compound & case & theory & remark & ²H quadrupolar coupling constant (C_Q) [MHz] & asymmetry η_Q of the quadrupole coupling tensor \\
\hline
a-InGaZnO (In:Ga:Zn = 2:3:1) & H atom (of a hydroxyl; nearest O at 0.980 and 1.84 Å; its O has Zn at 1.88 Å (which has 4 O), In at 2.11 Å (6 O)) at interstitial H (charge -1; as a hydroxyl; nearest metals Zn at 2.3 Å, Ga at 2.5 Å, In at 2.7 Å, In at 3.0 Å and Ga at 3.1 Å) & DFT (r2SCAN) & such values missed their lab check, which had only other elements; a learned potential made the glass; it may ionize in a larger cell; metals trap two of the electrons, and in HSE06 such forms are almost never as stable as charge +1; includes a lasting rearrangement of the glass & 0.246 & 0.07 \\
amorphous InGaZnO4 & H atom (neighbours Zn at 1.66 Å (which has 3 O), Ga at 1.71 Å (3 O); nearest O at 2.44 and 2.48 Å) at an O vacancy with one H 2.4 Å away (charge -1; as H on metal; the missing O was bonded to 3 In and 1 Ga; the metals nearest to the vacant site are Ga at 1.4 Å, In at 1.9 Å, In at 2.1 Å, In at 2.5 Å and Ga at 3.4 Å) & HSE06 on r2SCAN geometries & such values missed their lab check, which had only other elements; a learned potential made the glass; it may ionize in a larger cell; metals trap two of the electrons, and in HSE06 such forms are almost never as stable as charge +1 & 0.091 & 0.06 \\